crystal & symmetry & system & theory & remark & energy of substitution [eV] \\
\hline
LaAl & Cmcm & Cd at the Al position (10-fold site), sublattice concentration 1/16 & DFT (PBEsol) & doubtful & 0.36 \\
enargite-type Cu3PS4 & - & Al at the P position, sublattice concentration 1/4 & MACE-MPA-0 (machine-learned potential) & - & -2.10 \\
La3Zn8In3 & C2/m & Pb at the In position (8-fold site), sublattice concentration 1/6 & DFT (PBEsol) & - & 0.24 \\
FeCo3PtNi3 & R-3m & Al at the Fe position, sublattice concentration 1/4 & hybrid DFT (HSE06) & doubtful: it includes the strain energy of another functional's geometry & -0.46 \\